Calculated properties

Q: What does HSE06 give for the (112̄0) ordered PbSe₀.₄Te₀.₆ surface in R3̄m, no. 166 (d_slab = 8.9 Å)?
A: The ionization potential is 5.04 eV.

Q: What does MGGAC give for a 2D sheet of BiSbSeTe₂ (remark: doubtful)?
A: The ionization potential is 5.52 eV.

Task: estimate the r²SCAN result for the (100) surface of SmOBr in P4/nmm (3.9 Å film).
Answer: ionization potential 6.53 eV

Q: What does TASK give for the (001) AlNbO₄ surface in P2/c, no. 13 (d_slab = 9.7 Å)?
A: The ionization potential is 6.91 eV.

Q: What does WC give for the (11-20) surface of CdGaSbTe in R3m (8.8 Å film)?
A: The ionization potential is 4.97 eV.

Q: What does HISS+SOC give for the (100) BeTl₂SiTe₄ surface in I4̄2m, no. 121 (d_slab = 12.5 Å)?
A: The ionization potential is 5.90 eV.

Task: estimate the PBEsol result for the (100) RbNaS surface in P4/nmm, no. 129 (d_slab = 11.6 Å).
Answer: ionization potential 3.68 eV

Task: estimate the LDA result for the (100) Cs₂PbCl₂At₂ surface in I4/mmm, no. 139 (d_slab = 8.5 Å).
Answer: ionization potential 5.16 eV

Task: estimate the HSE06 result for the (110) RbLiZnO₂ surface in C2/m, no. 12 (d_slab = 12.7 Å).
Answer: ionization potential 4.08 eV

Task: estimate the r²SCAN result for the (010) surface of BeZn2S3 in Imm2 (5.5 Å film).
Answer: ionization potential 6.09 eV

Task: estimate the r²SCAN result for the (100) FrGaP surface in Immm, no. 71 (d_slab = 3.9 Å).
Answer: ionization potential 3.67 eV

Q: What does r²SCAN give for a (010) thin film of YAlO₃ (about 11 Å thick, orientation given in the ordered crystal's axes, with selenium in place of the outermost oxygen)?
A: The ionization potential is 5.58 eV.